Simulation summary

With ωB97M-V/SMD//B3LYP-D4 with 12 explicit outer waters and a learned potential's vibrations, we obtain for the aqueous conversion of [Ta(O2)3(H2O)2]⁻ (dodecahedral, singlet, ligand bound by 6 O) to [Ta(HO2)(O2)2(OH)(H2O)]⁻ (dodecahedral, singlet, ligand bound by 5 O and 1 OH, protonated at coordinated O) (balanced by liquid water; ligand, in any protonation state: peroxide) (remark: not checked against measurements; unsure by about 10 kJ/mol) a standard Gibbs energy change at 25 °C of 17.0 kJ/mol.